First-principles data

crystal & symmetry & case & theory & remark & result \\
\hline
cubic SrTiO₃ & Pm3̄m & Mo replacing Sr & DFT-HSE06 & - & nearest-neighbour Mo–O distance, charge state +1 1.99 angstrom; distance of the Mo atom from the lattice site, charge +1 0.91 angstrom \\
rhombohedral LiNbO₃ & R3c & interstitial Mo atom & DD-RSH-CAM & the guest may have taken a host atom's site & nearest-neighbour Mo–O distance, charge state +2 2.08 angstrom \\